Calculated properties

formula  symmetry  system  theory  remark  result
InNaCs₂I₄  No. 10  (001) biaxial strain, ε = +3%  r2SCAN  -  lattice constant a 9.148 Å; lattice constant b 5.238 Å; lattice constant c 8.706 Å; density 3.861 g/cm³; mean distance to the nearest neighbour 3.537 Å; shortest distance from In to its first shell of neighbours 3.544 Å
SnHgCu₂Se₃Te  No. 8  (010) biaxial strain, ε = -1.5%  HISS+SOC  doubtful  theoretical smallest direct gap 0.478 eV